DFT results

According to DFT-LDA, Y<sub>3</sub>BiS<sub>4</sub>Se<sub>2</sub> in #6 (remark: doubtful: it includes the strain energy of another functional's geometry) has an energy relative to the composition-weighted average of Bi<sub>2</sub>S<sub>2</sub>Se and Y<sub>2</sub>S<sub>2</sub>Se in their R-3m forms of 5.533 meV per atom. At the LDA (VWN) level, YBiS<sub>2</sub>Se in #10 (remark: doubtful: it includes the strain energy of another functional's geometry) shows an energy relative to the composition-weighted average of Bi<sub>2</sub>S<sub>2</sub>Se and Y<sub>2</sub>S<sub>2</sub>Se in their R-3m forms of 12.57 meV per atom.